First-principles data

We ran GGA-PBEsol on CsIF6 (R-3) and found that its lowest optical phonon at the zone centre (negative if imaginary) is 31.96 cm⁻¹.
We ran GGA-PBEsol on Au5Cu4 (I4/mmm) and found that its lowest optical phonon at the zone centre (negative if imaginary) is 52.81 cm⁻¹.
When TaGeSb (P4/nmm) is calculated with PET-OMAD-S (machine-learned potential), the lowest optical phonon at the zone centre (negative if imaginary) is 92.97 cm⁻¹.
We ran SevenNet-l3i5 (machine-learned potential) on TaW5Mo6 (Immm) and found that its lowest optical phonon at the zone centre (negative if imaginary) is 90.48 cm⁻¹.
We ran GGA-PBEsol on Sr3Mg2Au3Sn (Amm2) and found that its lowest optical phonon at the zone centre (negative if imaginary) is 46.73 cm⁻¹.
When ordered Cd0.25Hg0.5Zn0.25S (P3m1) is calculated with MACE-MPA-0 (machine-learned potential), the lowest optical phonon at the zone centre (negative if imaginary) is 22.94 cm⁻¹.
We ran GGA-PBEsol on Co3Pt (I4/mmm) and found that its lowest optical phonon at the zone centre (negative if imaginary) is 100.3 cm⁻¹.
We ran MACE-MPA-0 (machine-learned potential) on Ta8Pd (I4/mmm) and found that its lowest optical phonon at the zone centre (negative if imaginary) is 71.91 cm⁻¹.